Within DFT (PBEsol), rhombohedral NaNdO2 in R-3m is found to have a magnetic moment per atom of 0.8 μ_B/atom.